DFT results

compound & symmetry & system & theory & result \\
\hline
RbGdTe$_{4}$ & P4/nbm & zirconium at the gadolinium position (Zr$_{\mathrm{Gd}}$), 1 of 4 replaced & PBEsol & unit-cell parameter a 6.734 Å; lattice parameter c 9.021 Å; mean distance between the dopant and its 8 nearest neighbours 3.000 Å; relative variation of the volume per atom -1.392 % \\
LaZrGe & I4/mmm & - & HSE06 & mean density of states in a window of roughly ±0.4 eV centred on E$_{F}$ 1.046 states/eV per atom \\
Cs2KNiF6 & Fm-3m & Sr substituting for Cs, 1 in 8 & PBEsol & mean density of states in a window of roughly ±0.4 eV centred on E$_{F}$ 0.376 states/eV per atom; spin polarization near E$_{F}$ -14.82 %; net magnetic moment of the simulation cell (spin only) 6.775 μB; largest single-site spin moment (m$_{max}$) 1.884 μB \\
YPd$_{2}$Sb & P6$_{3}$/mmc & - & SevenNet-0 (machine-learned potential) & min. optical phonon freq. at Γ (imag. as negative) 50.52 cm⁻¹ \\